orthorhombic TiNb₂Si₆ [C222, no. 21] / DFT-PBEsol / mean atomic volume: 14 Å³/atom
monoclinic InGaAl₄N₆ [Cm, no. 8], uniaxial strain ε = -2.25% along [010] / HSE06@PBE / theoretical min. direct gap: 3.551 eV